DFT results

When boron replacing titanium (B_Ti) in tetragonal BTO (P4mm) is calculated with r2SCAN (remark: the perfect host is probably unstable at 0 K), the unpaired electrons (charge +3) is 0.0, the unpaired electrons (charge +2) is 1, the unpaired electrons (charge +1) is 0.0 and the unpaired electrons (charge -1) is 0.0. When indium replacing germanium (In_Ge) in tetragonal germania is calculated with r2SCAN, the unpaired electrons (charge 0) is 1 and the unpaired electrons (charge -1) is 0.0. When boron replacing selenium (B_Se) in wurtzite cadmium selenide is calculated with r2SCAN+rVV10 (remark: the spin is unsure), the unpaired electrons (charge +3) is 0.0, the unpaired electrons (charge 0) is 3 and the local moment on the B atom (charge 0, in its PAW sphere) is 0.72 μB. We ran r2SCAN on palladium at an interstitial site (Pd_i) in ferroelectric orthorhombic hafnia (remark: the spin is unsure; a lower state may be missing) and found that its unpaired electrons (charge +4) is 0.0, its unpaired electrons (charge +2) is 0.0, its unpaired electrons (charge +1) is 1, its unpaired electrons (charge 0) is 0.0, its unpaired electrons (charge -2) is 0.0 and its unpaired electrons (charge -3) is 1.